{"compound": "a free-standing (110) film of 4 cation layers cut from rutile (P42/mnm) GeO2", "system": "2×1 cell, with 2 HCl taken up on each face per 36 Å² cell", "method": "r²SCAN+rVV10", "remark": "not checked against measurements", "mean metal–ligand bond distance ⟨d⟩ in metal layer 1 numbered from the surface and averaged over the two faces [angstrom]": 1.929, "mean metal–ligand bond distance ⟨d⟩ in metal layer 2 numbered from the surface and averaged over the two faces [angstrom]": 1.887}
{"compound": "M-phase (P21/c) Hf0.5Zr0.5O2 (101) film with 8 layers of metal ions and vacuum on both sides", "system": "Hf/Zr in alternate layers, double-sided adsorption, 3 H2O per side, cell area 41 Å²", "method": "r²SCAN+rVV10", "remark": "not checked against measurements", "mean metal–ligand bond distance ⟨d⟩ in metal layer 1 numbered from the surface and averaged over the two faces [angstrom]": 2.103, "mean metal–ligand bond distance ⟨d⟩ in metal layer 2 numbered from the surface and averaged over the two faces [angstrom]": 2.137, "mean metal–ligand bond distance ⟨d⟩ in metal layer 3 numbered from the surface and averaged over the two faces [angstrom]": 2.133, "mean metal–ligand bond distance ⟨d⟩ in metal layer 4 numbered from the surface and averaged over the two faces [angstrom]": 2.132}